With r²SCAN-D4/SMD//B3LYP-D4, we obtain for the aqueous reaction HF + H16O2Si10 (SMILES O[Si]1(O)[SiH]2[SiH2][SiH]3[SiH2][SiH]([SiH2]2)[SiH2][SiH]1[SiH2]3) → H17FO2Si10 (SMILES O[Si](O)(F)[SiH]1[SiH2][SiH]2[SiH2][SiH2][SiH2][SiH]([SiH2]2)[SiH2]1) (1 mol dm⁻³ in pure water, undissociated forms, no explicit solvent) (remark: checked against only a few measurements; the continuum hydrates HF too weakly) a free energy of reaction ΔGr (T = 25 °C) of -109.1 kJ mol⁻¹.
With r²SCAN-D4/SMD//B3LYP-D4, we obtain for the reaction S(O)2(OH)(OOH) + GeH2(SiH3)2 → H2SO4 + GeH2(SiH3)(OSiH3) in aqueous solution (1 mol dm⁻³ in pure water, undissociated forms, no explicit solvent) (remark: checked against only a few measurements) a free energy of reaction ΔGr (T = 25 °C) of -422.3 kJ mol⁻¹.
Calculations on the aqueous reaction HF + Si(OH)(NH2)2(N(SiH3)2) → SiF(OH)(NH2)2 + SiH3(NHSiH3) (undissociated molecules at 1 mol/L in pure water, no explicit solvent) with ωB97M-V/SMD//B3LYP-D4 (remark: checked against only a few measurements; the continuum hydrates HF too weakly) yield a free energy of reaction ΔGr (T = 25 °C) of -82.5 kJ mol⁻¹ and a reaction electronic energy of -68.6 kJ mol⁻¹.
Calculations on the aqueous reaction HF + H12N4O2Si4 (SMILES O[Si]1(O)N[SiH2]N[SiH2]N[SiH2]N1) → SiF(OH)2(NHSiH2NHSiH2NHSiH2NH2) (1 mol dm⁻³ in pure water, undissociated forms, no explicit solvent) with r²SCAN-D4/SMD//B3LYP-D4 (remark: checked against only a few measurements; the continuum hydrates HF too weakly) yield a free energy of reaction ΔGr (T = 25 °C) of -67.1 kJ mol⁻¹.
With ωB97M-V/SMD//B3LYP-D4, we obtain for the reaction H2O + SiH2(OH)(SiH3) → SiH2(OH)2 + SiH4 in aqueous solution (1 mol dm⁻³ in pure water, undissociated forms, no explicit solvent) (remark: checked against only a few measurements) a free energy of reaction ΔGr (T = 25 °C) of -119.4 kJ mol⁻¹ and a reaction electronic energy of -106.0 kJ mol⁻¹.
With LC-ωPBE-D3(BJ)/SMD//B3LYP-D4, we obtain for the reaction HF + SiH2(OH)(SiH2PH2) → SiH2F(OH) + SiH3(PH2) in aqueous solution (1 mol dm⁻³ in pure water, undissociated forms, no explicit solvent) (remark: checked against only a few measurements; the continuum hydrates HF too weakly) a free energy of reaction ΔGr (T = 25 °C) of -133.4 kJ mol⁻¹.
Calculations on the aqueous reaction CH3C(O)OOH + SiHF2(SiH3) → CH3COOH + SiHF2(OSiH3) (undissociated molecules at 1 mol/L in pure water, no explicit solvent) with PBE0-D3(BJ)/SMD//B3LYP-D4 (remark: checked against only a few measurements) yield a free energy of reaction ΔGr (T = 25 °C) of -527.7 kJ mol⁻¹.
With ωB97M-V/C-PCM//B3LYP-D4, we obtain for the reaction HCl + SiH2(GeH3)2 → SiH2Cl(GeH3) + GeH4 in aqueous solution (1 mol dm⁻³ in pure water, undissociated forms, no explicit solvent) (remark: checked against only a few measurements) a free energy of reaction ΔGr (T = 25 °C) of -66.9 kJ mol⁻¹.
With r²SCAN-D4/SMD//B3LYP-D4, we obtain for the reaction H2O + SiF(OH)2(SiH3) → SiF(OH)3 + SiH4 in aqueous solution (1 mol dm⁻³ in pure water, undissociated forms, no explicit solvent) (remark: checked against only a few measurements) a free energy of reaction ΔGr (T = 25 °C) of -124.2 kJ mol⁻¹.
With LC-ωPBE-D3(BJ)/SMD//B3LYP-D4, we obtain for the aqueous reaction H2O2 + GeHF2(SiH3) → H2O + GeHF2(OSiH3) (undissociated molecules at 1 mol/L in pure water, no explicit solvent) (remark: checked against only a few measurements) a free energy of reaction ΔGr (T = 25 °C) of -436.9 kJ mol⁻¹.
With PBE0-D3(BJ)/SMD//B3LYP-D4, we obtain for the aqueous reaction HCl + [Si(OH)3(OIn(OH)3)]⁻ → Si(OH)4 + [InCl(OH)3]⁻ (1 mol dm⁻³ in pure water, undissociated forms, no explicit solvent) (remark: checked against only a few measurements) a free energy of reaction ΔGr (T = 25 °C) of -78.7 kJ mol⁻¹.
Calculations on the aqueous reaction HF + H14F2Si10 (SMILES F[Si]1(F)[SiH]2[SiH2][SiH]3[SiH2][SiH]([SiH2]2)[SiH2][SiH]1[SiH2]3) → H15F3Si10 (SMILES F[Si](F)(F)[SiH]1[SiH2][SiH]2[SiH2][SiH2][SiH2][SiH]([SiH2]2)[SiH2]1) (1 mol dm⁻³ in pure water, undissociated forms, no explicit solvent) with r²SCAN-D4/SMD//B3LYP-D4 (remark: checked against only a few measurements; the continuum hydrates HF too weakly) yield a free energy of reaction ΔGr (T = 25 °C) of -107.3 kJ mol⁻¹.
With LC-ωPBE-D3(BJ)/SMD//B3LYP-D4, we obtain for the aqueous reaction H2O + GaCl2(PH2)(H2O) → PH3 + GaCl2(OH)(H2O) (undissociated molecules at 1 mol/L in pure water, no explicit solvent) (remark: checked against only a few measurements) a free energy of reaction ΔGr (T = 25 °C) of -10.7 kJ mol⁻¹.
Calculations on the reaction SiH2F2 + H2O2 → H2O + SiHF2(OH) in aqueous solution (1 mol dm⁻³ in pure water, undissociated forms, no explicit solvent) with LC-ωPBE-D3(BJ)/SMD//B3LYP-D4 (remark: checked against only a few measurements) yield a free energy of reaction ΔGr (T = 25 °C) of -454.0 kJ mol⁻¹.
With ωB97M-V/SMD//B3LYP-D4, we obtain for the reaction NH3 + Ge(OH)3(OSiH3) → SiH3(OH) + Ge(OH)3(NH2) in aqueous solution (1 mol dm⁻³ in pure water, undissociated forms, no explicit solvent) (remark: checked against only a few measurements) a free energy of reaction ΔGr (T = 25 °C) of 22.6 kJ mol⁻¹ and a reaction electronic energy of 25.0 kJ mol⁻¹.
Calculations on the reaction H2O2 + Y(OH)2(OYF(OH)(H2O))(H2O) → YF(OH)(OOH)(H2O) + Y(OH)3(H2O) in water (1 mol dm⁻³ in pure water, undissociated forms, no explicit solvent) with DLPNO-CCSD(T)/CBS//B3LYP-D4 plus ωB97M-V/SMD solvation (remark: checked against only a few measurements) yield a free energy of reaction ΔGr (T = 25 °C) of 21.1 kJ mol⁻¹.